Calculated properties

With DFT-r2SCAN, we obtain for Ca4Mg2BiAsSb2 (Pm) a formation energy per atom of -1.0 eV per atom.
With RPA@r2SCAN, we obtain for tetragonal NiCoP (P4/nmm, No. 129) a formation energy per atom of -0.4 eV per atom.
Calculations on monoclinic Ba5AsP7 (Cm, No. 8) with DFT-PBEsol yield a formation energy per atom of -0.9 eV per atom.
With DFT (LDA), we obtain for cubic Cu3Ta (Fm-3m, No. 225) a formation energy per atom of 0.1 eV per atom.